First-principles data

corundum (alumina), C_O, charge +1, spin 1/2, about C1 symmetry, nucleus: Al with 6 O at 1.83 to 1.97 Å, 2.92 Å from the atom with the most spin
functional: DD-PBE0 on HSE06 geometries
remark: this charge is never the stable one
quadrupole coupling eQVzz/h of ²⁷Al: 5.03 MHz
net spin on the atom (in its Voronoi cell): 0.005 electrons

wurtzite aluminum nitride (space group P63mc), H_i, charge 0, spin 1/2, about C3v symmetry, nucleus: Al with 4 N at 1.89 to 1.92 Å and 1 H at 1.97 Å, 1.97 Å from the atom with the most spin, mean of 3 alike
functional: PBEsol on HSE06 geometries
remark: this charge is never the stable one
quadrupole coupling eQVzz/h of ²⁷Al: 2.61 MHz
net spin on the atom (in its Voronoi cell): 0.009 electrons